First-principles data

formula, space group, functional, mean atomic volume [Å3/atom]
Ba4Cu6La2O13, Fmmm, DFT (r2SCAN), 14.6